Q: What does r²SCAN+rVV10 give for Bi2Te2Se on WSi2N4?
A: The binding energy is 16.19 meV/Å², the spacing is 3.529 Å and the interface dipole is 0.146 eV.

Q: What does r²SCAN+rVV10 give for a bilayer with MoSSe on top of MoSe2?
A: The binding energy is 17.44 meV/Å², the spacing is 3.541 Å and the interface dipole is -0.006 eV.

Q: What does r²SCAN+rVV10 give for a bilayer with PtSe2 on top of MoTeS?
A: The binding energy is 16.38 meV/Å², the spacing is 3.34 Å and the interface dipole is -0.069 eV.

Q: What does r²SCAN+rVV10 give for MgPSe3 on SiH?
A: The binding energy is 8.14 meV/Å², the spacing is 2.821 Å and the interface dipole is -0.012 eV.